MgCd3S4 (space group P3m1) (+3% uniaxial strain along [0001]) was studied in r²SCAN, where its strain energy equals 4.646 meV/atom and its σ (uniaxial, tension positive) equals 2.071 GPa.
YHOSe (space group P2_1/m) (-4.5% biaxial strain in (001), no Poisson relaxation) was studied in WC, where its strain energy equals 40.61 meV/atom and its average in-plane normal stress (+ tensile, − compressive) equals -9.626 GPa.